## TaBa$_2$O$_4$ (space group I4/mmm), [001] axis strained by +1.6%, remaining dimensions unchanged
r2SCAN results
density of electronic states g(E) within roughly 0.2 eV on either side of the Fermi level: 0.313 states/eV per atom
strain energy E$_s$: 2.513 meV/atom
uniaxial stress σ (positive in tension): 2.937 GPa

## Sn$_3$Cu$_2$Ag$_4$Au$_3$ (space group P3m1)
PBEsol results
enthalpy of formation: 0.1 eV per atom

## NiTi$_3$Te$_6$ (space group R$\bar{3}$)
PET-OMat-S (machine-learned potential) results
enthalpy of formation: -0.6 eV per atom

## caesium hexafluoroosmate(V) (CsOsF$_6$) (space group R$\bar{3}$m)
OFR2 results
remark: doubtful
electron effective mass: 5.73 m_e

## C$_4$H$_{12}$F$_4$O$_2$Te$_2$Ge$_2$ (space group P$\bar{1}$), at 4.5 gigapascals
r²SCAN+rVV10+SOC results
electron effective mass: 0.72 m_e

## WTa$_5$ (space group P$\bar{3}$m1)
EAM (force field) results
V/N: 18 Å³/atom

## NbCu2CoAl2 (space group Pmma), -1% uniaxial strain along [010]
TM results
density of electronic states g(E) within roughly 0.4 eV on either side of the Fermi level: 0.564 states/eV per atom

## Ti$_5$C$_2$N$_3$ (space group Immm), +3% biaxial strain parallel to (001)
r2SCAN results
lattice parameter along the a axis: 3.110 Å
unit-cell edge length b: 4.396 Å
c-axis length: 14.90 Å
theoretical density: 4.979 g/cm3
average distance from each atom to its closest neighbor: 2.138 Å
d$_{min}$(Ti–first shell): 2.127 Å

## BaMgO2 (space group P4/mmm)
HSE06 results
computed E$_g$ (direct): 2.127 eV
G$_H$: 51.40 GPa
isotropic Young's modulus in the Voigt–Reuss–Hill (VRH) scheme: 130.5 GPa
second-order elastic constant C$_{11}$: 154.8 GPa
second-order elastic constant C$_{12}$: 64.93 GPa
second-order elastic constant C$_{13}$: 58.83 GPa

## Pt$_9$FeTi$_2$ (space group P4/mmm)
HSE06 results
remark: not the ground state
density of electronic states g(E) within roughly 0.4 eV on either side of the Fermi level: 0.338 states/eV per atom
spin polarization near the Fermi level: -28.55 %
maximum local spin moment: 3.871 μ_B

## CaAuBi (space group P63mc), +3% biaxial strain in the (0001) plane
r2SCAN results
reflectivity at 589 nm: 51.39 %
n(589 nm): 4.373
589 nm extinction coefficient: 2.667
n(193 nm): 1.159
193 nm extinction coefficient: 2.044

## PtRaCl$_6$ (space group R$\bar{3}$m), under biaxial strain of +1.5% in the (0001) plane, other dimensions fixed
PET-MAD-S 1.6 (machine-learned potential) results
strain energy E$_s$: 1.395 meV/atom
average in-plane stress (σ$_{xx}$ + σ$_{yy}$)/2 (tensile > 0): 0.521 GPa

## Ga$_2$AlAg$_3$S$_6$ (space group P31c)
MN15-L results
onset of the high-absorption region (α ≥ 10/μm): 2.904 eV
reflectivity at 589 nm: 24.93 %
n(589 nm): 2.994
589 nm extinction coefficient: 0.008
n(193 nm): 2.479
193 nm extinction coefficient: 1.698

## ordered Sc$_{4.5}$Al$_{1.5}$N (space group P$\bar{3}$m1)
MACE-MPA-0 (machine-learned potential) results
V/N: 19 Å³/atom

## AsCl3 (space group R-3), at 2 GPa
HSE06+D3 results
ΔV/V: -22.62 %

## AlFeRuMn (space group F$\bar{4}$3m)
PBEsol+SOC results
remark: not the ground state
net magnetic moment μ: 0.5 μB per atom